Within r2SCAN, tetragonal Fe₂Rh₃Zn [P4/mmm] (remark: metallic, and in good metals electrons carry most of the heat) is found to have a K/G of 2.06, a longitudinal wave velocity of 5.87 km/s, a transverse wave speed cT of 3.18 km/s, an average sound velocity of 3.55 km/s, a ΘD of 445 K and a minimum phonon thermal conductivity of 1.2 W/m-K.
orthorhombic Fe₄NiAl₅ [Pmmm] was studied in r2SCAN (remark: metallic, and in good metals electrons carry most of the heat), where its K/G equals 1.79, its longitudinal wave velocity equals 6.09 km/s, its transverse wave speed cT equals 3.45 km/s, its average sound velocity equals 3.83 km/s, its ΘD equals 493 K and its minimum phonon thermal conductivity equals 1.3 W/m-K.
tetragonal La₂AlSi₂ [P4/mbm] was studied in r2SCAN (remark: metallic, and in good metals electrons carry most of the heat), where its K/G equals 1.43, its longitudinal wave velocity equals 5.06 km/s, its transverse wave speed cT equals 3.04 km/s, its average sound velocity equals 3.37 km/s, its ΘD equals 349 K and its minimum phonon thermal conductivity equals 0.75 W/m-K.
tetragonal Zr₅Ge₂Sb [I4/mcm] was studied in r2SCAN (remark: metallic, and in good metals electrons carry most of the heat), where its K/G equals 1.73, its longitudinal wave velocity equals 5.52 km/s, its transverse wave speed cT equals 3.16 km/s, its average sound velocity equals 3.51 km/s, its ΘD equals 381 K and its minimum phonon thermal conductivity equals 0.88 W/m-K.
Within r2SCAN, cubic Co₂HfGe [Fm-3m] (remark: metallic, and in good metals electrons carry most of the heat) is found to have a K/G of 2.33, a longitudinal wave velocity of 5.12 km/s, a transverse wave speed cT of 2.67 km/s, an average sound velocity of 2.99 km/s, a ΘD of 374 K and a minimum phonon thermal conductivity of 1.0 W/m-K.
Within r2SCAN, marcasite-type MnSb₂ [Pnnm] (remark: metallic, and in good metals electrons carry most of the heat) is found to have a K/G of 1.73, a longitudinal wave velocity of 3.76 km/s, a transverse wave speed cT of 2.15 km/s, an average sound velocity of 2.39 km/s, a ΘD of 246 K and a minimum phonon thermal conductivity of 0.53 W/m-K.
elpasolite K₂NaLuF₆ was studied in r2SCAN, where its K/G equals 1.81, its longitudinal wave velocity equals 4.37 km/s, its transverse wave speed cT equals 2.46 km/s, its average sound velocity equals 2.74 km/s, its ΘD equals 323 K and its minimum phonon thermal conductivity equals 0.81 W/m-K.
Ba3Al2ZrO8 [P-3m1] was studied in r2SCAN, where its K/G equals 1.84, its longitudinal wave velocity equals 5.96 km/s, its transverse wave speed cT equals 3.35 km/s, its average sound velocity equals 3.73 km/s, its ΘD equals 448 K and its minimum phonon thermal conductivity equals 1.1 W/m-K.
Within r2SCAN, rhombohedral Y₈P₃NSe₄ [R-3m] (remark: metallic, and in good metals electrons carry most of the heat) is found to have a K/G of 1.48, a longitudinal wave velocity of 5.73 km/s, a transverse wave speed cT of 3.42 km/s, an average sound velocity of 3.78 km/s, a ΘD of 400 K and a minimum phonon thermal conductivity of 0.88 W/m-K.
monoclinic Sr₂SnF₈ [C2/m] was studied in r2SCAN, where its K/G equals 2.99, its longitudinal wave velocity equals 4.52 km/s, its transverse wave speed cT equals 2.17 km/s, its average sound velocity equals 2.44 km/s, its ΘD equals 290 K and its minimum phonon thermal conductivity equals 0.78 W/m-K.
hexagonal Hf₂Ni₁₂P₇ [P-6] was studied in r2SCAN (remark: metallic, and in good metals electrons carry most of the heat), where its K/G equals 2.66, its longitudinal wave velocity equals 6.03 km/s, its transverse wave speed cT equals 3.02 km/s, its average sound velocity equals 3.39 km/s, its ΘD equals 445 K and its minimum phonon thermal conductivity equals 1.3 W/m-K.
C4H6NiO6 [P21/c] was studied in r2SCAN+U+rVV10, where its K/G equals 0.99, its longitudinal wave velocity equals 4.03 km/s, its transverse wave speed cT equals 2.65 km/s, its average sound velocity equals 2.90 km/s, its ΘD equals 422 K and its minimum phonon thermal conductivity equals 1.2 W/m-K.
orthorhombic V₆Mo₅Pt [Immm] was studied in r2SCAN (remark: metallic, and in good metals electrons carry most of the heat), where its K/G equals 2.40, its longitudinal wave velocity equals 6.29 km/s, its transverse wave speed cT equals 3.26 km/s, its average sound velocity equals 3.65 km/s, its ΘD equals 448 K and its minimum phonon thermal conductivity equals 1.2 W/m-K.
Within r2SCAN+rVV10, monoclinic CoRhSe₄ [P2/m] (remark: metallic, and in good metals electrons carry most of the heat) is found to have a K/G of 3.01, a longitudinal wave velocity of 3.70 km/s, a transverse wave speed cT of 1.77 km/s, an average sound velocity of 1.99 km/s, a ΘD of 224 K and a minimum phonon thermal conductivity of 0.58 W/m-K.
Within r2SCAN, orthorhombic Ag₆Zn₆In [Immm] (remark: metallic, and in good metals electrons carry most of the heat) is found to have a K/G of 3.06, a longitudinal wave velocity of 3.85 km/s, a transverse wave speed cT of 1.84 km/s, an average sound velocity of 2.07 km/s, a ΘD of 242 K and a minimum phonon thermal conductivity of 0.65 W/m-K.
tetragonal TiPd₄Zn₂Ga [P4/mmm] was studied in r2SCAN (remark: metallic, and in good metals electrons carry most of the heat), where its K/G equals 4.11, its longitudinal wave velocity equals 4.75 km/s, its transverse wave speed cT equals 2.04 km/s, its average sound velocity equals 2.30 km/s, its ΘD equals 281 K and its minimum phonon thermal conductivity equals 0.83 W/m-K.
Within r2SCAN, cubic YMgAu₂ [Fm-3m] (remark: metallic, and in good metals electrons carry most of the heat) is found to have a K/G of 4.49, a longitudinal wave velocity of 3.42 km/s, a transverse wave speed cT of 1.42 km/s, an average sound velocity of 1.60 km/s, a ΘD of 174 K and a minimum phonon thermal conductivity of 0.46 W/m-K.
Ba8Bi10O27 [R-3] was studied in r2SCAN (remark: metallic, and in good metals electrons carry most of the heat), where its K/G equals 2.24, its longitudinal wave velocity equals 4.50 km/s, its transverse wave speed cT equals 2.38 km/s, its average sound velocity equals 2.66 km/s, its ΘD equals 311 K and its minimum phonon thermal conductivity equals 0.79 W/m-K.
trigonal BaMgZn₂Ge₂ [P-3m1] was studied in r2SCAN (remark: metallic, and in good metals electrons carry most of the heat), where its K/G equals 2.01, its longitudinal wave velocity equals 4.10 km/s, its transverse wave speed cT equals 2.24 km/s, its average sound velocity equals 2.50 km/s, its ΘD equals 266 K and its minimum phonon thermal conductivity equals 0.61 W/m-K.
Y2PdZn [P4/mmm] was studied in r2SCAN (remark: metallic, and in good metals electrons carry most of the heat), where its K/G equals 2.27, its longitudinal wave velocity equals 4.35 km/s, its transverse wave speed cT equals 2.29 km/s, its average sound velocity equals 2.56 km/s, its ΘD equals 273 K and its minimum phonon thermal conductivity equals 0.63 W/m-K.
tetragonal Y₂Pt₃CuSi₄ [P-4m2] was studied in r2SCAN (remark: metallic, and in good metals electrons carry most of the heat), where its K/G equals 2.71, its longitudinal wave velocity equals 5.04 km/s, its transverse wave speed cT equals 2.50 km/s, its average sound velocity equals 2.81 km/s, its ΘD equals 326 K and its minimum phonon thermal conductivity equals 0.85 W/m-K.
tetragonal V₄Rh₅Pt₄ [I4/m] was studied in r2SCAN (remark: metallic, and in good metals electrons carry most of the heat), where its K/G equals 2.19, its longitudinal wave velocity equals 5.45 km/s, its transverse wave speed cT equals 2.90 km/s, its average sound velocity equals 3.24 km/s, its ΘD equals 401 K and its minimum phonon thermal conductivity equals 1.1 W/m-K.
orthorhombic YAgOS [Pcca] was studied in r2SCAN, where its K/G equals 2.55, its longitudinal wave velocity equals 4.61 km/s, its transverse wave speed cT equals 2.34 km/s, its average sound velocity equals 2.62 km/s, its ΘD equals 302 K and its minimum phonon thermal conductivity equals 0.77 W/m-K.
Within r2SCAN, wakefieldite (YVO₄) is found to have a K/G of 2.64, a longitudinal wave velocity of 7.04 km/s, a transverse wave speed cT of 3.53 km/s, an average sound velocity of 3.96 km/s, a ΘD of 497 K and a minimum phonon thermal conductivity of 1.4 W/m-K.